We ran MS1 on MoNi (Pmma) and found that its cell volume per atom is 13 A^3/atom.
When Cl1 F1 (P2_1/c, #14) (at 3 GPa) is calculated with DD-r²SCANH, the computed smallest direct gap is 5.706 eV.